Simulation summary

Compound; Case; Theory; Remark; Stable charge with the Fermi level at the VBM of GaAs [e]; Stable charge with the Fermi level at the CBM of GaAs [e]
Ga vacancy near the interface between Al₂O₃ and Ga-terminated GaAs(001); GaAs side of interface 1 (upper cation-terminated (001) face, against Al₂O₃), 6.1 Å deep, coordinated by 4 As; TASK; "one site in one model; shallow levels aren't counted; the defect moves or rebonds away from this site"; 1; -3
missing arsenic atom near the interface of In₀.₅Ga₀.₅P coherently grown on GaAs(001); interface 1, 4.9 Å into GaAs, 4×Ga coordination; TASK; "one site in one model; shallow levels aren't counted; the defect moves or rebonds away from this site"; 1; -3